- amorphous SiO2 with 4.1 OH per nm², reaction O-H* + Mn(EtCp)2 → O-Mn(EtCp)* + EtCpH (Mn(EtCp)2 = bis(ethylcyclopentadienyl)manganese), 1.45 nm² cell: r2SCAN+rVV10 (remark: not checked against measurements; one patch of a glass that a learned potential made; the slab has a lower form) desorption energy of the gaseous product 1.35 eV